Computed values

Sc<sub>3</sub>WO<sub>7</sub> (scandium tungsten oxide) in C222<sub>1</sub>, (011)-oriented surface / DFT (r2SCAN) / VBM depth below vacuum: 4.05 eV
Cd5OS4 in I-4, (210) surface, slab: large / the study of adsorption in HSE06 (starting from r2SCAN's structures) (remark: at this coverage) / HSE06 adsorption energy of H: -0.02 eV
MnGe<sub>7</sub>As<sub>8</sub>Te<sub>20</sub> in P1 / r2SCAN+rVV10 (remark: the magnetic order is undecided) / net spin moment: 0.14 μB/atom
VFe<sub>2</sub>B<sub>4</sub> (vanadium iron boride) in Immm / DFT (r2SCAN) / net spin moment: 0.00 μB/atom